Calculated properties

an adsorbed Zr monomer at a type-B step (triangular microfacet) on Al(111) was studied in transition-state theory on r²SCAN+rVV10 (remark: this method missed its lab check on barriers; the adatom is metastable, as it's lower once it enters or rearranges the surface), where its rate per path of descending the step by a hop (25 °C) equals 3.4e-05 s⁻¹, its rate per path of descending the step by a hop (100 °C) equals 0.081 s⁻¹, its rate per path of descending the step by a hop (250 °C) equals 560 s⁻¹ and its rate per path of descending the step by a hop (400 °C) equals 75000 s⁻¹.
an isolated In adatom at a close-packed step edge of W(110) was studied in transition-state theory on r²SCAN+rVV10 (remark: this method missed its lab check on barriers; the slab's magnetism may be an artefact), where its rate per path of descending the step by a hop (25 °C) equals 6200 s⁻¹, its rate per path of descending the step by a hop (100 °C) equals 330000 s⁻¹, its rate per path of descending the step by a hop (250 °C) equals 3e+07 s⁻¹ and its rate per path of descending the step by a hop (400 °C) equals 3.7e+08 s⁻¹.
an isolated Mg adatom at a close-packed step edge of V(110) was studied in transition-state theory on r²SCAN+rVV10 with PBEsol's prefactor (remark: this method missed its lab check on barriers; the search for paths was incomplete; a saddle lies slightly off the traced path; the program warned about an electronic state), where its rate per path of descending the step by a hop (25 °C) equals 2.1e-05 s⁻¹, its rate per path of descending the step by a hop (100 °C) equals 0.057 s⁻¹, its rate per path of descending the step by a hop (250 °C) equals 480 s⁻¹ and its rate per path of descending the step by a hop (400 °C) equals 71000 s⁻¹.
an adsorbed Au monomer at a type-B step (triangular microfacet) on Re(0001) was studied in transition-state theory on r²SCAN+rVV10 (remark: this method missed its lab check on barriers; only a scale, as the barrier is under 3 kT), where its rate per path of descending the step by a hop (100 °C) equals 4.4e+10 s⁻¹, its rate per path of descending the step by a hop (250 °C) equals 9.6e+10 s⁻¹ and its rate per path of descending the step by a hop (400 °C) equals 1.5e+11 s⁻¹.
Within transition-state theory on PBEsol with r²SCAN+rVV10's prefactor, an isolated Rh adatom at a close-packed step edge of Au(100) (remark: the same calculation in r2SCAN+rVV10 missed its lab check on barriers; a lower route may have been missed; the adatom is metastable, as it's lower once it enters or rearranges the surface; functionals disagree on its spin) is found to have a rate per path of descending the step by a hop (25 °C) of 1.1e-15 s⁻¹, a rate per path of descending the step by a hop (100 °C) of 3.8e-10 s⁻¹, a rate per path of descending the step by a hop (250 °C) of 0.00079 s⁻¹ and a rate per path of descending the step by a hop (400 °C) of 2.5 s⁻¹.
Within transition-state theory on r²SCAN+rVV10 with RPBE's prefactor, a single Nb adatom at a close-packed step of fcc Co(100) (remark: this method missed its lab check on barriers; the adatom is metastable, as it's lower once it enters or rearranges the surface) is found to have a rate per path of descending the step by a hop (25 °C) of 0.0080 s⁻¹, a rate per path of descending the step by a hop (100 °C) of 6.2 s⁻¹, a rate per path of descending the step by a hop (250 °C) of 12000 s⁻¹ and a rate per path of descending the step by a hop (400 °C) of 830000 s⁻¹.
Within transition-state theory on r²SCAN+rVV10, a single Nb adatom at a close-packed step of Ag(100) (remark: this method missed its lab check on barriers; the adatom is metastable, as it's lower once it enters or rearranges the surface) is found to have a rate per path of descending the step by a hop (25 °C) of 2.3e-05 s⁻¹, a rate per path of descending the step by a hop (100 °C) of 0.065 s⁻¹, a rate per path of descending the step by a hop (250 °C) of 560 s⁻¹ and a rate per path of descending the step by a hop (400 °C) of 85000 s⁻¹.
a single Sn adatom at a close-packed step of Ta(110) was studied in transition-state theory on r²SCAN+rVV10 with PBEsol's prefactor (remark: this method missed its lab check on barriers; the program warned about an electronic state; the slab's magnetism may be an artefact), where its rate per path of descending the step by a hop (25 °C) equals 0.00016 s⁻¹, its rate per path of descending the step by a hop (100 °C) equals 0.27 s⁻¹, its rate per path of descending the step by a hop (250 °C) equals 1300 s⁻¹ and its rate per path of descending the step by a hop (400 °C) equals 150000 s⁻¹.